Computed values

Within r2SCAN+SOC, p-type conduction in ordered Cs0.5Li0.5NH2SO3 (P-1) (remark: The holes are so heavy that they may hop rather than move in bands, which the calculation assumes) is found to have a Seebeck coefficient at 900 K (doping 1e+18 per cm³) of 821 μV/K, a Seebeck coefficient at 900 K (doping 1e+19 per cm³) of 623 μV/K, a Seebeck coefficient at 900 K (doping 1e+20 per cm³) of 424 μV/K and a Seebeck coefficient at 900 K (doping 1e+21 per cm³) of 226 μV/K.
Within r2SCAN, BiHfSbO6 (P-31c) is found to have an electron Frohlich coupling of 2.04, an electron polaron binding of 120 meV, an electron polaron mass of 0.70 m_e, a hole Frohlich coupling of 2.28, a hole polaron binding of 134 meV and a hole polaron mass of 0.94 m_e.
RbDyZnTe3 (Cmcm) was studied in r2SCAN+rVV10, where its formation energy equals -1.28 eV per atom.
Within r2SCAN+rVV10, Sr7Bi3O2 (I4/mmm) is found to have a rms displacement along one axis at 0 K (Sr) of 0.046 Å, a rms displacement along one axis at 0 K (Bi) of 0.036 Å and a rms displacement along one axis at 0 K (O) of 0.065 Å.
Within r2SCAN, BaC2O2N2 (R-3c) (remark: without LO-TO splitting) is found to have a highest zone-center phonon frequency of 1556 cm⁻¹.
Within r2SCAN+SOC, n-type carriers in strontium fluorapatite (Sr5(PO4)3F) is found to have a Seebeck coefficient at 600 K (doping 1e+18 per cm³) of -490 μV/K, a Seebeck coefficient at 600 K (doping 1e+19 per cm³) of -295 μV/K and a Seebeck coefficient at 600 K (doping 1e+20 per cm³) of -122 μV/K.
Within r2SCAN+SOC, n-type carriers in LiNbO3-type ZnSnO3 (R3c) is found to have a Seebeck coefficient at 600 K (doping 1e+18 per cm³) of -393 μV/K, a Seebeck coefficient at 600 K (doping 1e+19 per cm³) of -204 μV/K and a Seebeck coefficient at 600 K (doping 1e+20 per cm³) of -66 μV/K.
Within r2SCAN, C36 ScFe2 is found to have a rms displacement at 298 K (Sc, c) of 0.073 Å, a rms displacement at 298 K (Sc, perpendicular to c) of 0.073 Å, a rms displacement at 298 K (Fe, c) of 0.070 Å and a rms displacement at 298 K (Fe, perpendicular to c) of 0.069 Å.